Calculated properties

crystal  symmetry  case  theory  remark  result
a single N adatom on bare AlN(10-10)  -  -  transition-state theory on r2SCAN+rVV10  this method missed its lab check on barriers; assumes that the spin changes freely along the path  rate per path of hopping in the easiest direction (25 °C) 4.8e-15 s⁻¹; rate per path of hopping in the easiest direction (100 °C) 1.7e-09 s⁻¹; rate per path of hopping in the easiest direction (250 °C) 0.0037 s⁻¹; rate per path of hopping in the easiest direction (400 °C) 12 s⁻¹
RuO4 adsorbate on a hydroxylated α-Al2O3(0001) surface with a bridging OH coverage of 15.3 per nm²  -  molecular adsorption, coverage 0.73 nm⁻²  RPBE-D3//r2SCAN+rVV10  not checked against measurements; the gap nearly closes, so it's sensitive to the cell and method  adsorption energy (negative if bound) -0.64 eV
(101) surface of α-cristobalite SiO2 with a single-silanol density of 4.9 nm⁻²  -  etch step (*O)3SiH + HCl(g) → (*O)3SiCl + H2(g) (HCl replacing H), periodic slab with a lateral area of 1.63 nm²  HSE06-D3(BJ)//r2SCAN+rVV10  -  calculated gap of the thin slab with its surface states (before the step) 7.73 eV; highest occupied level of the slab (before the step, relative to vacuum) -9.00 eV; lowest unoccupied level of the slab (before the step, relative to vacuum) -1.27 eV; calculated gap of the thin slab with its surface states (at the transition state) 6.35 eV; calculated gap of the thin slab with its surface states (after the step, with any gaseous product gone) 7.63 eV; highest occupied level of the slab (after the step, with any gaseous product gone, relative to vacuum) -9.05 eV
amorphous InGaZnO4 (cooled at 270 K/ps)  -  Zn atom (bonded to 3 O; to 4 O without the defect; 3.75 Å from the defect) at an O vacancy (charge 0; the missing O was bonded to 1 In, 1 Ga and 1 Zn; nearest metals Zn at 1.3 Å, Ga at 2.0 Å, In at 2.4 Å, Ga at 3.2 Å and Ga at 3.5 Å)  r2SCAN meta-GGA  not checked against measurements; a learned potential made the glass; with the core hole its sign may differ  initial-state Zn 1s binding-energy shift (relative to its element's mean in the defect-free film) 0.36 eV; initial-state Zn 1s binding-energy shift (relative to the same atom without the defect) 0.16 eV
trigonal Te  P3121  Ta_i  r2SCAN+rVV10  -  Bader charge of the Ta atom (defect charge +3) 1.37 e; Bader charge of the Ta atom (defect charge +2) 1.30 e; Bader charge of the Ta atom (defect charge +1) 1.29 e; Bader charge of the Ta atom (defect charge 0) 1.30 e; Bader charge of the Ta atom (defect charge -1) 1.27 e
monoclinic Hf0.5Zr0.5O2 (P21/c) alloyed with Y and Ta at 12.5% and 12.5% of the metal sites, respectively  -  stress-free, Hf12Zr12Y4Ta4O64 SQS supercell, one configuration  r2SCAN meta-GGA  -  mean static permittivity (at fixed strain) 19.7; lowest principal static permittivity (at fixed strain) 16.0; middle principal static permittivity (at fixed strain) 20.6; highest principal static permittivity (at fixed strain) 22.6
tantalum-doped SnO2 (space group P42/mnm) with 6.25% of the tin substituted (1.7×10²¹ dopant atoms/cm³)  -  neutral dopants on a regular lattice, r2SCAN cell of the dopant-free crystal, SOC off  TASK on r2SCAN geometries  not checked against measurements; dopant states pin the Fermi level, so the carrier count is an estimate  dopant scattering potential for electrons (rms matrix element times cell volume, between states 0.82 Å⁻¹ apart and 1.90 eV from the band edge) 40 eV Å³
EtSH adsorbed on hydroxylated monoclinic ZrO2(-111), with 4.5 bridging OH per nm²  -  molecular adsorption, coverage 0.75 nm⁻²  RPA+rSE@PBEsol//r2SCAN+rVV10  not checked against measurements; at best metastable, as a reacted form is lower in r2SCAN+rVV10  adsorption energy (negative if bound) -0.94 eV